Simulation summary

HSE06 + spin-orbit coupling predicts that electrons in LiSr2SiO4F (space group P21/m) has a highest power factor normalised by the relaxation time at 300 K of 2.8 ×10¹⁰ W/(m K² s), a highest power factor normalised by the relaxation time at 600 K of 7.8 ×10¹⁰ W/(m K² s) and a highest power factor normalised by the relaxation time at 900 K of 14 ×10¹⁰ W/(m K² s).